First-principles data

1. CoGa3 [P4_2/mnm, no. 136]: DFT-r2SCAN unscreened intraband plasma energy 2.51 eV, position of the lowest plasmon resonance 14.79 eV, percentage of solar radiation absorbed by an opaque slab 51 %, T_vis of a 10 nm film 21 %, spectral extent of optical hyperbolicity 0.00 eV, mean imaginary part of the interband dielectric function from 800 to 2500 nm 23